{"formula": "Si3N4 on the polar faces of GaN", "case": "Ga atom (bonded to 3 N at 1.92 to 1.93 Å; 2.0 Å from the defect's centre; 5.9 Å into the GaN from the interface at the Ga face (0001) of GaN) at an N vacancy (charge +1; 6.0 Å into the GaN from the interface at the N face (000-1) of GaN) in a stack", "xc": "r²SCAN ΔSCF on HSE06 geometries", "remark": "atoms' shifts narrowly missed their lab check; one small model of the interface", "Ga 2p BE shift (reference: mean line position inside defect-free GaN) [eV]": 0.61}
{"formula": "SiO2/GaN structure with polar interfaces", "case": "Ga atom (bonded to 1 O at 1.89 Å and 3 N at 1.89 to 1.95 Å; bonded to the added O; 1.5 Å into the GaN from the interface at the N face (000-1) of GaN) at an N dangling bond (backed by three Ga) with O in place of the N (charge 0; 1.1 Å into the GaN from the interface at the N face (000-1) of GaN) in a stack", "xc": "PBEsol ΔSCF on HSE06 geometries", "remark": "atoms' shifts narrowly missed their lab check; one small model of the interface", "Ga 2p BE shift (reference: mean line position inside defect-free GaN) [eV]": 0.19, "Ga 2p binding energy shift due to initial-state effects, relative to the line averaged over the GaN interior before the defect is introduced [eV]": -0.05, "Ga 2p core-level shift due to final-state screening, measured from the interior average of the GaN with the defect absent [eV]": 0.24}